Simulation summary

Q: What does HSE06 give for a complex of an interstitial H atom and C replacing O in bixbyite indium sesquioxide (net spin 1 μB at charge +2 and 0 μB at charge +1) (remark: it has rearranged away from the named sites; one charge is never the lowest (negative U); a lower electronic state was found; such barriers missed their lab check, and real ones can be far lower)?
A: The ΔE$_b$ for electron capture, q = +2 (classical, from potential energy curves along the configuration coordinate) is 0.07 eV and the non-radiative electron-capture barrier by Marcus theory, starting from charge state +2 is 0.06 eV.

Q: What does PBEsol on r2SCAN+rVV10 geometries give for an unsupported ultrathin film of rutile-phase TiO$_2$ (P42/mnm) consisting of 6 cation planes parallel to (100) (2×2 cell, with 5 HF taken up on each face per 54 Å² cell) (remark: not checked against measurements; these methods wrongly put other TiO2 phases below rutile)?
A: The ΔE vs. bulk rutile (P42/mnm) + free HF at 0 K is -264.2 meV per cation.

Q: What does DD-PBE0 on HSE06 geometries give for a complex of Te at a substitutional site and Pt at a substitutional site in diamond cubic elemental silicon (Fd-3m) (charge +1, spin 1/2, about Cs symmetry, nucleus: Si with 3 Si at 2.32 to 2.36 Å and 1 Pt at 2.33 Å, 2.33 Å from the atom with the most spin)?
A: The ∫(ρ↑ − ρ↓) dV over the atom's Voronoi cell is 0.183 electrons.

Task: estimate the HSE06 result for a complex of a N-on-B antisite and Al replacing B in h-boron nitride (at the measured lattice, charge +1, spin 1/2, about C1 symmetry, nucleus: N with 3 B at 1.42 to 1.45 Å, 2.89 Å from the atom with the most spin).
Answer: ¹⁴N Fermi contact hyperfine constant 1.20 MHz, ¹⁴N dipolar HFCC A$_{dip}$ (A∥ = A$_{iso}$ + 2A_dip) 1.62 MHz, ¹⁴N NQCC -0.22 MHz, EFG asymmetry parameter η 0.89, ∫(ρ↑ − ρ↓) dV over the atom's Voronoi cell 0.029 electrons and local s-channel spin population (PAW-sphere projection) 0.001 electrons

Q: What does PBEsol (partly with r2SCAN force constants) + T-matrix and Boltzmann transport give for Fe replacing Si in 3C-carborundum (charge +2, 2 unpaired electrons, no free-carrier scattering, 1e20 defects/cm³) (remark: the same calculation in r2SCAN missed its lab check on dopants that give free carriers; leaves out scattering by the defect's spin or reorientation; may not be converged in the phonon mesh; from a small supercell, whose images affect the defect strongly)?
A: The κ$_L$ (300 K, defect mass perturbation only) is 306 W/mK.

Q: What does r2SCAN ΔSCF on r2SCAN+rVV10 geometries give for a C atom (bonded to 2 H and 2 C; one of 2 alike) of intact adsorbed BuNH2 on amorphous Al$_2$O$_3$ bearing 7.2 OH groups per square nanometer (coverage 0.90 per nm²) (remark: not checked against measurements; one small patch, and a learned potential made the glass; the surface is metastable, as it has a lower form)?
A: The core-level C 1s binding-energy shift (relative to C bonded to 2 H and 2 C in gaseous BuNH2, a mean over 2 such atoms) is -0.11 eV, the initial-state part of the C 1s shift (relative to C bonded to 2 H and 2 C in gaseous BuNH2, a mean over 2 such atoms) is 0.68 eV and the final-state (screening) part of the C 1s shift (relative to C bonded to 2 H and 2 C in gaseous BuNH2, a mean over 2 such atoms) is -0.79 eV.

Task: estimate the r²SCAN result for C bound to the Si vacancy in nickel disilicide (Fm-3m) (C next to 4 Si, one Ni atom moved from its own site to a site of Si) (remark: rough, from a coarse k-mesh).
Answer: V$_{rel}$ -8.3 Å^3

Task: estimate the LDA result for AlN (wurtzite), Zn content 8.33% and Zr content 8.33% of cation sites ((0001) film at +3% biaxial strain, one quasi-random Al40Zn4Zr4N48 cell, lowest unconstrained path found for polarization reversal in 48 formula units) (remark: not checked against measurements).
Answer: switching barrier E$_b$ 64.5 meV per formula unit

Q: What does B3LYP-D4/C-PCM give for the second transition structure in the aqueous cleavage of the germanium-germanium bond of Ge(GeH$_3$)(OH)$_2$-GeH$_3$ (a cluster model of germanium) by HF$_2$⁻ (4 further explicit waters, etchant at 1 mol/L, associative path; at this point: Ge-Ge breaks and H transfer)?
A: The germanium–germanium separation along the bond to the leaving group is 3.505 Å and the magnitude of the unstable-mode frequency is 46 cm-1.

Task: estimate the optB88-vdW on rev-vdW-DF2 geometries result for an ordered monolayer of the phosphonic acid C8H19O3P (R-PO(OH)2 → RPO3* + H2, R = octyl) on bare Pt(111) substrate (remark: this kind of calculation missed its lab check).
Answer: surface coverage that minimizes the energy per molecule (out of 3.75, 4.28 and 5) 4.28 molecules/nm²

Q: What does PBEsol + non-self-consistent spin-orbit coupling on rescaled r2SCAN geometries give for a free-standing 2.97 nm thick (111) film of TaC (Fm-3m) (23 atomic layers, both faces Ta-terminated)?
A: The N(E$_F$) is 0.359 states/(eV atom).

Q: What does DD-RSH-CAM give for Nb on Al's site in GaAl7N8 (Cm) (an ordered alloy, on the 4b site with 4 N neighbours at a mean 1.89 Å) (remark: less sure for a partly filled d or f shell)?
A: The (+1/+2) double donor level above the valence band is 3.19 eV, the (+1/+2) double donor level below the conduction band is 2.80 eV, the (0/+1) donor level above the valence band is 4.00 eV, the donor ionization energy (0/+1) is 1.99 eV, the acceptor ionization energy (-1/0) is 5.69 eV and the (-1/0) acceptor level below the conduction band is 0.29 eV.

Task: estimate the r2SCAN+rVV10//rev-vdW-DF2 result for N$_2$O adsorbed on Ir(111) with an Cl precoverage of 7.8 nm⁻² (1.03 nm² cell) (remark: the same calculation in rev-vdW-DF2 missed its lab check on clean surfaces; the search may have missed a lower arrangement of the layer).
Answer: energy of adsorption (negative = exothermic) -0.22 eV

Task: estimate the r²SCAN result for vacancy-mediated migration of K in gold dialuminide (Fm-3m) (on Al's site, paired with a vacancy of Al).
Answer: Q$_B$(K, TS) from Bader charge analysis 0.67 e, magnetic moment of K at the transition state 0 μB, relaxation volume ΔV$_{rel}$ at the transition state 13.4 Å^3, closest K-Al contact in the saddle-point configuration 2.99 Å and closest K-Au contact in the saddle-point configuration 3.07 Å

Q: What does LDA give for a CaTiO$_3$/CaHfO$_3$ superlattice (perovskite structure, (001) orientation) (1 and 1 cation planes in turn, stress-free, space group P21, pseudocubic axes a ≤ b) (remark: the same calculation in r2SCAN+rVV10 missed its lab check; the cell is polar, so this may be a frozen ferroelectric's response)?
A: The soft phonon frequency for polarization along a is 91 cm-1, the soft-mode wavenumber along b is 119 cm-1, the soft-mode wavenumber along c is 126 cm-1, the proportion of the ionic dielectric response along a arising from the soft phonon is 0.37, the soft-mode dielectric strength normalised to the sum over all polar phonons (E ∥ b) is 0.16 and the soft-mode share of the c-axis lattice permittivity is 0.15.

Q: What does DD-PBE0 on HSE06 geometries give for a complex of an interstitial H atom and Mg replacing Zr in m-zirconium oxide (charge 0, spin 1/2, about C1 symmetry, nucleus: O with 1 H at 1.74 Å, 2 Zr at 2.07 to 2.12 Å and 1 Mg at 2.11 Å, 2.7 Å from the atom with the most spin) (remark: this charge is never the stable one)?
A: The ¹⁷O isotropic hyperfine coupling constant is -7.67 MHz, the anisotropic ¹⁷O hyperfine coupling constant b (A∥ = a + 2b) is -6.19 MHz, the ¹⁷O nuclear quadrupole coupling e²Qq/h is 0.95 MHz and the ∫(ρ↑ − ρ↓) dV over the atom's Voronoi cell is 0.035 electrons.

Task: estimate the r2SCAN+rVV10 result for tungsten(IV) selenide (P6$_3$/mmc) (2H polytype, in shear on (0001) along [2-1-10], other stresses relaxed).
Answer: τ$_{true}$ at shear strain γ = 1.4% 0.22 GPa, τ$_{true}$ at shear strain γ = 3.5% 0.50 GPa, τ$_{true}$ at shear strain γ = 5.2% 0.63 GPa, τ$_{true}$ at shear strain γ = 6.1% 0.67 GPa, τ$_{true}$ at shear strain γ = 7% 0.68 GPa and τ$_{true}$ at shear strain γ = 7.9% 0.67 GPa

Task: estimate the r2SCAN-D4//ωB97X-D3(BJ) result for the NH$_3$⁺ + Cr(CO)$_5$ + 2e⁻ fragmentation channel of gas-phase Cr(CO)$_5$(NH$_3$) under electron impact (remark: not checked against measurements).
Answer: 0 K thermochemical limit for the reaction 11.22 eV

Task: estimate the scalar-relativistic r2SCAN result for an isolated pair of neutral Lu and Ta atoms (lowest electronic state found, the interaction energy over the bare nuclei's repulsion) (remark: not checked against measurements).
Answer: interatomic screening function at 0.4 Å separation 0.0528, interatomic screening function at 0.45 Å separation 0.0413, interatomic screening function at 0.5 Å separation 0.0324, interatomic screening function at 0.6 Å separation 0.0199, interatomic screening function at 0.7 Å separation 0.0124 and interatomic screening function at 0.8 Å separation 0.00796

Q: What does PBEsol on HSE06 geometries give for a complex of S replacing As and O replacing As in zinc-blende gallium monoarsenide (F-43m) (charge +1, spin 1/2, about Cs symmetry, nucleus: As with 4 Ga at 2.43 to 2.46 Å, 6.19 Å from the atom with the most spin) (remark: this charge is never the stable one; the isotropic part lacks core polarization; in a test radical the isotropic part was over 25% off the all-electron value)?
A: The A$_{iso}$(⁷⁵As) is 15.1 MHz and the ⁷⁵As anisotropic HFCC (A∥ − A$_{iso}$)/2 is 4.70 MHz.

Task: estimate the ωB97M-V/SMD//B3LYP-D4 result for the second intermediate in the aqueous cleavage of the Ge-N bond of GeF3-NHGe(OH)3 (a cluster model of the oxidised surface of a nitride of Ge) by H3PO4 (3 further explicit waters, etchant at 1 mol/L, associative path; at this point: adduct).
Answer: Wiberg index of the scissile Ge–N bond to the leaving group 0.59, IAO atomic charge at the Ge centre 1.87 e, IAO charge on the leaving N -0.89 e and Wiberg bond index of the newly formed Ge–O bond 0.70

Task: estimate the r2SCAN ΔSCF result for a Zn atom (neighbours O at 1.87, 1.89 and 2.02 Å; nearest metal Zn at 2.65 Å; 2.58 Å from the defect) at interstitial H (charge +1; as a hydroxyl; nearest metals Zn at 2.2 Å, Ga at 2.3 Å, Zn at 2.4 Å, Zn at 2.6 Å and Ga at 2.6 Å) in amorphous gallium zinc oxide with an atomic Ga:Zn ratio of 1:1 (remark: not checked against measurements; a learned potential made the glass; without the cell's charged background, about 0.2 eV higher per unit of positive charge).
Answer: ΔBE(Zn 2p) relative to the Zn mean in the defect-free film 0.92 eV

Task: estimate the transition-state theory on HSE06-D3(BJ)//r2SCAN+rVV10 with a ωB97M-V cluster correction result for the reaction O-WF4(OH)* + H2O → O-WF3(OH)2* + HF (co-reactant's ligand exchange; following O-H* + WF6 → O-WF5* + HF and then O-WF5* + H2O → O-WF4(OH)* + HF; the grafted W is bonded to one O of the surface) on hydroxylated α-cristobalite SiO$_2$(101) (single silanols, 4.9 OH/nm²) (1.63 nm² cell) (remark: r2SCAN+rVV10 missed its lab check on barriers).
Answer: log10 of the reaction rate per free site (s⁻¹) from the gas phase at 1 Torr and 100 °C -6.8, log10 of the reaction rate per free site (s⁻¹) from the gas phase at 1 Torr and 200 °C -5.0, log10 of the reaction rate per free site (s⁻¹) from the gas phase at 1 Torr and 300 °C -3.9, log10 of the reaction rate per free site (s⁻¹) from the gas phase at 1 Torr and 400 °C -3.1, log10 surface reaction rate constant (s⁻¹, from the adsorbed state, 100 °C) -5.7 and log10 surface reaction rate constant (s⁻¹, from the adsorbed state, 200 °C) -1.8

Task: estimate the optB88-vdW on rev-vdW-DF2 geometries result for an ordered monolayer of the thiol C11H24OS (R-SH → RS* + ½ H2, R = 11-hydroxyundecyl) on bare Ni(111) substrate (5.5 molecules per nm², 2 per cell) (remark: this kind of calculation missed its lab check; such changes were mostly too negative; noisy by about 0.05 eV).
Answer: work function change upon coating -1.96 eV